Calculated properties

We ran LAK on r²SCAN geometries on a Zn atom (bonded to 4 O; 3.54 Å from the defect) at an O vacancy holding two H (charge 0; as two H on metals; the missing O was bonded to 2 In, 1 Ga and 1 Zn; nearest metals Ga at 1.7 Å, Zn at 2.1 Å, In at 2.5 Å, In at 2.8 Å and Ga at 2.9 Å) in amorphous InGaZnO4 of low density (5.53 g/cm³) (remark: such values missed their lab check; a learned potential made the glass) and found that its ⁶⁷Zn NQCC (C_Q) is 32.9 MHz.